Computed values

Task: estimate the hybrid DFT (HSE06) result for tetragonal SrCu2O2 (#141) (+1% biaxial strain in the (001) plane).
Answer: calculated lowest direct bandgap 3.284 eV
Experiment gives unstrained SrCu2O2 (I41/amd) a band gap of 3.3 eV (298 K).

Task: estimate the hybrid DFT (HSE06) result for ZrTiSi (I4/mmm) (+1.2% biaxial strain in the (001) plane) (remark: without LO-TO splitting).
Answer: highest phonon wavenumber at q = 0 (without LO–TO splitting) 340 cm⁻¹